{"formula": "tetragonal Ba3Rh2O7", "sg": "I4/mmm, no. 139", "xc": "PBEsol+DMFT", "highest long-lived on-site d-electron moment in the paramagnetic (PM) phase [μB]": 0.417, "maximum equal-time d-shell moment [μB]": 1.368}
{"formula": "MnPt3", "sg": "P63/mmc", "case": "(0001) surface, 4.5 Å film", "xc": "PBEsol+DMFT", "highest long-lived on-site d-electron moment in the paramagnetic (PM) phase [μB]": 4.103, "maximum equal-time d-shell moment [μB]": 4.185}
{"formula": "tetragonal CoGa4Al", "sg": "I4/mcm, no. 140", "case": "point defect Ga_Al[0], 24-atom cell", "xc": "PBEsol+DMFT", "highest long-lived on-site d-electron moment in the paramagnetic (PM) phase [μB]": 0.079, "maximum equal-time d-shell moment [μB]": 1.357}
{"formula": "cubic TiIrCoAl", "sg": "F-43m, no. 216", "xc": "PBEsol+DMFT", "highest long-lived on-site d-electron moment in the paramagnetic (PM) phase [μB]": 0.700, "maximum equal-time d-shell moment [μB]": 1.544}
{"formula": "monoclinic La2NiGeO6", "sg": "C2/m, no. 12", "case": "point defect Va_La[0], 30-atom cell", "xc": "PBEsol+DMFT", "remark": "not the ground state", "highest long-lived on-site d-electron moment in the paramagnetic (PM) phase [μB]": 0.985, "maximum equal-time d-shell moment [μB]": 1.393}
{"formula": "triclinic Cu3As2O8", "sg": "P-1, no. 2", "case": "point defect Bi_As, 1 in 4", "xc": "PBEsol+DMFT", "remark": "not the ground state", "highest long-lived on-site d-electron moment in the paramagnetic (PM) phase [μB]": 0.897, "maximum equal-time d-shell moment [μB]": 0.964}
{"formula": "rhombohedral Nb3N2", "sg": "R-3c, no. 167", "case": "(10-11) slab, 4.3 Å film", "xc": "PBEsol+DMFT", "highest long-lived on-site d-electron moment in the paramagnetic (PM) phase [μB]": 0.053, "maximum equal-time d-shell moment [μB]": 1.662, "quasiparticle mass enhancement": 1.089}
{"formula": "tavorite LiFeSO4F", "sg": "P-1", "case": "neutral S vacancy, 32-atom cell", "xc": "PBEsol+DMFT", "highest long-lived on-site d-electron moment in the paramagnetic (PM) phase [μB]": 4.786, "maximum equal-time d-shell moment [μB]": 4.806}
{"formula": "BaMnP2Se8", "sg": "P-3", "xc": "PBEsol+DMFT", "highest long-lived on-site d-electron moment in the paramagnetic (PM) phase [μB]": 3.511, "maximum equal-time d-shell moment [μB]": 3.710}
{"formula": "L10 FeNi", "sg": "P4/mmm, no. 123", "xc": "PBEsol+DMFT", "highest long-lived on-site d-electron moment in the paramagnetic (PM) phase [μB]": 2.063, "maximum equal-time d-shell moment [μB]": 2.491}
{"formula": "ScMnSi", "sg": "P4/nmm", "xc": "PBEsol+DMFT", "highest long-lived on-site d-electron moment in the paramagnetic (PM) phase [μB]": 2.189, "maximum equal-time d-shell moment [μB]": 2.762}
{"formula": "rhombohedral LiCrSe2", "sg": "R-3m, no. 166", "case": "(11-20) slab, 3.7 Å film", "xc": "PBEsol+DMFT", "highest long-lived on-site d-electron moment in the paramagnetic (PM) phase [μB]": 3.122, "maximum equal-time d-shell moment [μB]": 3.396}
{"formula": "orthorhombic Cr3GeC", "sg": "Cmcm, no. 63", "case": "point defect Si_Ge, 1 in 6", "xc": "PBEsol+DMFT", "highest long-lived on-site d-electron moment in the paramagnetic (PM) phase [μB]": 0.720, "maximum equal-time d-shell moment [μB]": 2.060}
{"formula": "tetragonal Ti2CO", "sg": "I4_1/amd, no. 141", "case": "(110) slab, 4.5 Å film", "xc": "PBEsol+DMFT", "highest long-lived on-site d-electron moment in the paramagnetic (PM) phase [μB]": 0.136, "maximum equal-time d-shell moment [μB]": 1.545, "quasiparticle mass enhancement": 1.205}
{"formula": "Co2P2O7", "sg": "C2/m", "case": "(110) surface, 15.0 Å film", "xc": "PBEsol+DMFT", "highest long-lived on-site d-electron moment in the paramagnetic (PM) phase [μB]": 2.942, "maximum equal-time d-shell moment [μB]": 2.954}
{"formula": "Ni2PTe2", "sg": "P63/mmc", "case": "Fe substituting for Ni, 1 in 12", "xc": "PBEsol+DMFT", "highest long-lived on-site d-electron moment in the paramagnetic (PM) phase [μB]": 0.250, "maximum equal-time d-shell moment [μB]": 1.639}
{"formula": "orthorhombic BaPbVO4", "sg": "Cmcm, no. 63", "xc": "PBEsol+DMFT", "highest long-lived on-site d-electron moment in the paramagnetic (PM) phase [μB]": 0.729, "maximum equal-time d-shell moment [μB]": 1.587, "quasiparticle mass enhancement": 2.084}
{"formula": "trigonal Rb2LiTiCl6", "sg": "P-3m1, no. 164", "xc": "PBEsol+DMFT", "highest long-lived on-site d-electron moment in the paramagnetic (PM) phase [μB]": 0.993, "maximum equal-time d-shell moment [μB]": 1.391}
{"formula": "hexagonal SrNi3Si2", "sg": "P6_3/mmc, no. 194", "case": "point defect Va_Si[0], 36-atom cell", "xc": "PBEsol+DMFT", "highest long-lived on-site d-electron moment in the paramagnetic (PM) phase [μB]": 0.077, "maximum equal-time d-shell moment [μB]": 1.012}
{"formula": "cubic ZrRhAs", "sg": "F-43m, no. 216", "case": "point defect Va_Zr[0], 24-atom cell", "xc": "PBEsol+DMFT", "highest long-lived on-site d-electron moment in the paramagnetic (PM) phase [μB]": 0.150, "maximum equal-time d-shell moment [μB]": 1.219}
{"formula": "trigonal Ta2WVS8", "sg": "P3m1, no. 156", "case": "neutral vanadium-on-Ta antisite defect (site 1 of 2), 36-atom cell", "xc": "PBEsol+DMFT", "highest long-lived on-site d-electron moment in the paramagnetic (PM) phase [μB]": 1.200, "maximum equal-time d-shell moment [μB]": 2.055}
{"formula": "NiTeO", "sg": "P4/nmm", "xc": "PBEsol+DMFT", "highest long-lived on-site d-electron moment in the paramagnetic (PM) phase [μB]": 1.638, "maximum equal-time d-shell moment [μB]": 1.787}
{"formula": "monoclinic TaNi2Te3", "sg": "P2_1/m, no. 11", "xc": "PBEsol+DMFT", "highest long-lived on-site d-electron moment in the paramagnetic (PM) phase [μB]": 0.125, "maximum equal-time d-shell moment [μB]": 0.991, "quasiparticle mass enhancement": 1.277}
{"formula": "monoclinic Ta2Nb5V5", "sg": "P2/m, no. 10", "xc": "PBEsol+DMFT", "highest long-lived on-site d-electron moment in the paramagnetic (PM) phase [μB]": 0.618, "maximum equal-time d-shell moment [μB]": 1.993, "quasiparticle mass enhancement": 1.349}